Calculated properties

| Compound | System | Functional | Remark | Relative energy vs. 0.25 rutile TiO$_{2}$ + 0.75 rutile GeO$_{2}$ [meV per formula unit] |
|---|---|---|---|---|
| rutile TiO$_{2}$–GeO$_{2}$ with (101) superlattice ordering | 1 and 3 cation planes in turn, stress-free | LDA | not checked against measurements | 68.2 |